LAK gives the (111) face of cubic rubidium hexaiodopalladate(IV) (6.4 Å slab) an ionization potential of 5.80 eV.
HISS+SOC gives the (100) face of Ba2TeH2 (space group I4/mmm) (13.0 Å slab) an ionization potential of 2.75 eV.
HISS gives the (010) face of BiSb3Te6 (space group P2_1/m) (8.5 Å slab) an ionization potential of 5.30 eV.
hybrid DFT (HSE06) gives a sheet of gold indium telluride AuInTe2 an ionization potential of 6.19 eV.
rev-vdW-DF2 predicts that the (010) surface of SrAgBiSe3 (space group P21/m) (10.4 Å film) has an ionization potential of 5.57 eV.
DFT (PBEsol) gives a sheet of CdAt2 (space group P-3m1) (2L) an ionization potential of 5.76 eV.
DFT (PBEsol) predicts that the (11-20) face of Ga5N2As2Sb (space group R3m) (7.4 Å slab) has an ionization potential of 4.88 eV.
hybrid DFT (HSE06) gives the (11-20) face of barium zinc germanide BaZnGe (space group P6_3/mmc) (4.4 Å slab) (remark: doubtful: this k-mesh is coarse for a metal) an ionization potential of 2.90 eV.
r2SCAN+rVV10 predicts that the (110) face of half-Heusler CoNbGe (18.0 Å slab) has an ionization potential of 4.39 eV.
HISS predicts that the (100) face of Zn6S5Te (space group C2) (5.8 Å slab) has an ionization potential of 6.46 eV.
optB88-vdW predicts that a sheet of platinum(IV) selenide (space group R-3m) (1L) has an ionization potential of 5.82 eV.
r2SCAN+rVV10 gives a sheet of mercury dibromide (space group P-3m1) (1L) an ionization potential of 7.29 eV.
rVV10 gives a sheet of PtTeCl2 (space group P-1) (4L) an ionization potential of 7.01 eV.
HISS gives Cl substituting for I in a sheet of Au2BrI (1 in 9) (remark: doubtful) an ionization potential of 5.83 eV.
DFT (r2SCAN) predicts that a sheet of Sn2NiF6 has an ionization potential of 7.09 eV.
hybrid DFT (HSE06) predicts that the (11-20) face of barium fluorotitanate (space group R-3m) (14.8 Å slab) has an ionization potential of 10.69 eV.
HISS gives the (100) face of cadmium mercury zinc telluride CdHg2Zn2Te5 (space group I-4m2) (8.9 Å slab) an ionization potential of 5.71 eV.
hybrid DFT (HSE06) gives the (001) face of bismuth aluminum oxide BiAlO3 (space group Pcca) (19.6 Å slab) an ionization potential of 6.19 eV.
r2SCAN+rVV10 gives the (110) face of vanadium(III) nitride (space group I4_1md) (5.6 Å slab) an ionization potential of 3.20 eV.
DFT (r2SCAN) predicts that the (001) surface of BiF3 (space group Cmcm) (10.9 Å film) has an ionization potential of 8.62 eV.
DFT (LDA) gives the (010) face of magnesium cadmium oxide MgCd2O3 (space group Cc) (5.2 Å slab) an ionization potential of 5.83 eV.
BLYP predicts that the (100) face of YAsO (space group Imm2) (3.9 Å slab) has an ionization potential of 3.78 eV.
DFT (r2SCAN) gives the (110) face of rubidium chromium hydride Rb3CrH6 (space group Fm-3m) (12.3 Å slab) an ionization potential of 3.65 eV.
rev-vdW-DF2 predicts that a sheet of CaTlSCl (space group R3m) (1 layer) (remark: doubtful) has an ionization potential of 7.17 eV.